DFT results

1. ordered CrBr2.5Cl0.5, nanosheet: PBEsol net spin moment 0.75 μB per atom
2. Cu, (110)-oriented slab, ≈10 Å thick, Cu → Fe substitution at the outermost Cu sites: PBE net spin moment 0.78 μB per atom